First-principles data

Ni6MnFe5 in Cm was studied in HSEsol (remark: doubtful: it includes the strain energy of another functional's geometry), where its energy of mixing from NiFe and NiMn in the P2/m structure equals -25.54 meV/atom.